NbTi5O12 [C2/m] | DFT-PBEsol | average volume per atom 10.6 Å³/atom
ordered MoS0.5Se1.5 [P-6m2], -0.75% equibiaxial strain in (0001) | PBE+D3(BJ) | effective mass of electrons 0.63 mₑ
ordered Zr0.75Ti0.25O2 [P-4m2], at 7.5 GPa | DFT-PBEsol | unit cell dimension a 3.498 angstrom | lattice constant c 10.13 angstrom | density 6.022 g cm⁻³ | average nearest-neighbor distance 2.022 angstrom | minimum first-shell distance around Ti 1.977 angstrom | maximum first-shell bond length around titanium 1.977 angstrom
PdAuSn6Bi2 [C2] | MACE-MPA-0 (machine-learned potential) (remark: without LO-TO splitting) | top zone-centre optical mode 128 1/cm
Zr2Nb3C2N3 [Cm] | DFT-r2SCAN (remark: doubtful: it includes the strain energy of another functional's geometry) | formation energy per atom -1.20 eV/atom
Rb4NiSi2O7 [P-1] | PBE+U | average volume per atom 19.4 Å³/atom
HfSSe [P-3m1], P-3m1 order with 38% unlike pairs | PET-MAD-S 1.6+D3(BJ) (machine-learned potential) | formation energy per atom -1.72 eV/atom
KLaTi2O6 [P4/mmm], [100]–[001] shear strain: +1.2% | WC | calculated band gap Eg 1.84 eV
Mg2GeSiO6 [Cc] | DFT-PBEsol | harmonic mean of the directional hole effective masses 3.667 mₑ
TiWAl10 [P312] | EAM (force field) | shear modulus (VRH average) 21.17 GPa | isotropic Young's modulus in the Voigt–Reuss–Hill (VRH) scheme 57.53 GPa | elastic stiffness coefficient c11 106.7 GPa | elastic stiffness coefficient c12 59.58 GPa | elastic stiffness coefficient c13 44.07 GPa | elastic stiffness coefficient c33 103.0 GPa
Ba2ScNbO6 [P4/mmm], uniaxial strain ε = +3% along [110] | PET-OMat-S (machine-learned potential) | total energy per atom referenced to zero strain 8.839 meV per atom | uniaxial stress (tension positive) 6.453 GPa
Ti3W3C2N4 [P3m1], lattice fixed to that of Ti3Cr3C2N4 | HSEsol | calculated band gap Eg 0.00 eV
PbSi4C2Ge3 [R3m], -2.4% equibiaxial strain in (0001) | rev-vdW-DF2 | average volume per atom 16.9 Å³/atom
HoPtSb [F-43m] | PET-OMat-S (machine-learned potential) | minimum optical phonon frequency ω_min at the Γ point (imaginary modes negative) 124.1 1/cm
GaAl2PAs2 [P3m1], (0001)-plane biaxial strain: +2%, cell clamped out of plane | GW (G0W0@PBE) | calculated band gap Eg 1.83 eV
ordered Mg0.2Zn0.8S [R3m] | DFT-PBE | εs 8.9
Nb3S4 [P6_3/m] | SevenNet-l3i5 (machine-learned potential) | formation energy per atom -1.11 eV/atom
InAl2AsSb2 [Cm] | DFT-PBE | harmonic mean of the directional hole effective masses 0.094 mₑ
LuN [Fm-3m] | SevenNet-l3i5 (machine-learned potential) | polycrystalline P-wave velocity 5.454 km s⁻¹ | S-wave velocity of the polycrystalline material 3.296 km s⁻¹ | Debye temperature derived from elastic moduli 456.2 K
TaC [P3m1] | r²SCAN+rVV10 | electronic density of states near the Fermi level (within about 0.2 eV) 0.634 states/eV per atom
ordered AlTe0.5S0.5 [Fmmm] | DFT-r2SCAN | maximum first-shell bond length around sulfur 2.252 angstrom
m-ZrO2 | DFT-PBEsol | minimum first-shell distance around Zr 2.050 angstrom | maximum first-shell bond length around zirconium 2.251 angstrom
alpha-Sn, at 1 GPa | r²SCAN+D3(BJ) | electronic density of states near the Fermi level (within about 0.2 eV) 0.018 states/eV per atom
VZrTi2Si8 [Amm2] | r²SCAN+SOC | calculated band gap Eg 0.00 eV